DFT results

formula & system & theory & remark & average a-axis dynamical effective charge of hydrogen [e] & avg. H Born effective charge (BEC, bb component) [e] & average c-axis Born charge of hydrogen [e] \\
\hline
CaTiO$_3$ perovskite (1 Sc replacing Ti, 1 H interstitial, 8-f.u. cell) & lowest-energy config. found, stress = 0, SG P1, pseudocubic a ≤ b ≤ c & PBEsol on r2SCAN+rVV10 geometries & not checked against measurements & 1.26 & 0.35 & 0.33 \\